DFT results

* palladium metaarsenate (PdAs2O6) (P-31m, #162), substrate: sapphire(0001): DFT-r2SCAN strain at the best simple match to sapphire(0001) 1.7 %, strain at the best match to sapphire(0001) that keeps its symmetry 1.7 %, strain at the best simple match to sapphire(0001) that keeps its symmetry 1.7 %, smallest cell that fits sapphire(0001) within 2% 20 Å²